DFT results

r2SCAN+rVV10 run on Cs2CaBr4 (space group I4/mmm) finished: valence-band separation Ev1 − Ev2 = 0.00 eV
r2SCAN+rVV10 run on IPdTe (space group P4_2/mmc, tetragonal) finished: mean Bader charge on palladium atoms = -0.04 e, mean Bader charge on tellurium atoms = 0.26 e, mean Bader charge on iodine atoms = -0.23 e
DFT (r2SCAN) run on HfMg15 (space group P-6m2, hexagonal) finished: shortest Mg–Hf distance = 3.10 Å, dNN(Mg–Mg) = 3.12 Å
r2SCAN+rVV10 run on Fr5Am2S4ICl8 (space group Immm) finished: dNN(S–S) = 2.01 Å, shortest Am–Cl distance = 2.69 Å, shortest Fr–Cl distance = 3.53 Å, shortest Fr–I distance = 3.74 Å